{"compound": "gaseous SiH3(Me-amd)⁺", "system": "doublet, rearranged, cation of: (N,N'-dimethylacetamidinato)silane", "method": "ωB97X-D3(BJ)", "shortest Si–H distance [Å]": 1.480, "shortest Si–N distance [Å]": 1.793}
{"compound": "gaseous SiH2(NHMe2)⁻", "system": "doublet, in loosely held pieces, anion of: (dimethylamine)dihydridosilicon", "method": "ωB97X-D3(BJ)", "remark": "the ion is at best metastable", "shortest Si–H distance [Å]": 1.541, "silicon–nitrogen distance [Å]": 3.672}
{"compound": "gaseous SiH3(dmp)", "system": "dmp: 3-dimethylaminopropyl", "method": "PBE0-D3(BJ)", "minimum Si-H distance from the central atom to a ligand [Å]": 1.487, "largest Si-H separation between central Si and a ligand H [Å]": 1.500, "Si-C bond distance, center to ligand [Å]": 1.890, "Si-N bond distance, center to ligand [Å]": 2.758, "IAO atomic charge at the Si centre [e]": 0.64, "central-atom Si charge from Bader charge analysis [e]": 2.72}
{"compound": "gaseous (SiH3)2O⁺", "system": "doublet, cation of: disiloxane", "method": "ωB97X-D3(BJ)", "minimum center–ligand bond length r(Si–H) [Å]": 1.471, "longest centre–ligand distance r_max(Si–H) [Å]": 1.559, "center–ligand internuclear distance R(Si–O) [Å]": 1.647, "smallest H-Si-H angle (at the central atom) [degrees]": 110, "largest H-Si-H angle (at the central atom) [degrees]": 121, "smallest H-Si-O angle (at the central atom) [degrees]": 85}
{"compound": "gaseous SiH3(NSi2H6)⁺", "system": "doublet, cation of: trisilylamine (TSA)", "method": "ωB97X-D3(BJ)", "minimum center–ligand bond length r(Si–H) [Å]": 1.474, "longest centre–ligand distance r_max(Si–H) [Å]": 1.479, "center–ligand internuclear distance R(Si–N) [Å]": 1.812, "smallest H-Si-H angle (at the central atom) [degrees]": 113, "largest H-Si-H angle (at the central atom) [degrees]": 115, "smallest H-Si-N angle (at the central atom) [degrees]": 103}
{"compound": "gaseous NSi2H6⁺", "system": "singlet, rearranged, cation of: disilylaminyl radical", "method": "ωB97X-D3(BJ)", "shortest Si–H distance [Å]": 1.464, "shortest Si–N distance [Å]": 1.634}
{"compound": "gaseous SiH3OO⁻", "system": "singlet, rearranged, anion of: silylperoxyl radical", "method": "ωB97X-D3(BJ)", "shortest Si–H distance [Å]": 1.513, "shortest Si–O distance [Å]": 1.680, "separation between the oxygen atoms [Å]": 1.527}
{"compound": "gaseous SiH3(CH2SiMe3)⁺", "system": "doublet, cation of: (trimethylsilylmethyl)silane", "method": "ωB97X-D3(BJ)", "minimum center–ligand bond length r(Si–H) [Å]": 1.475, "longest centre–ligand distance r_max(Si–H) [Å]": 1.487, "center–ligand internuclear distance R(Si–C) [Å]": 1.932, "smallest C-Si-H angle (at the central atom) [degrees]": 98, "largest C-Si-H angle (at the central atom) [degrees]": 111, "smallest H-Si-H angle (at the central atom) [degrees]": 113}